[PBEsol Born charges] Si(110) with adsorbed H covering the rest of the surface, cell's unreacted Ge-H bonds (1, held in place) around the step SiH3* → SiH* + H2(g) (at two bonded surface atoms (Ge-SiH3 and Ge-H)), 1.3 nm² surface cell (remark: not checked against measurements; rough, from few k-points): sum of the infrared intensities of their stretching vibrations before the step, for light polarized along the surface normal = 10 km/mol